Calculations on the (010) surface of PtSi2 (space group Pnnm) (12.0 Å film) with TM yield a calculated band gap of 0.00 eV. With PBEsol, we obtain for MnMoNb₄ (space group P2/m, monoclinic) a calculated band gap of 0.00 eV.